First-principles data

Calculations on an In atom (neighbours O at 2.04, 2.05, 2.06 and 2.11 Å; nearest metal Zn at 3.11 Å; 4.25 Å from the defect) at an O vacancy (charge +1; the missing O was bonded to 2 In and 1 Ga; nearest metals Ga at 1.3 Å, In at 2.3 Å, In at 3.0 Å, Zn at 3.1 Å and Zn at 3.6 Å) in amorphous InGaZnO4 (cooled at 270 K/ps) with HSE06 on r²SCAN geometries (remark: a learned potential made the glass; it may ionize in a larger cell; this form is never the stable one in HSE06) yield a s-projected atomic spin population (PAW sphere) of 0.006 electrons, a p contribution to the atom's net spin in its projector augmented-wave (PAW) sphere of 0.002 electrons and a d component of the site-projected spin magnetisation (PAW sphere) of 0.000 electrons.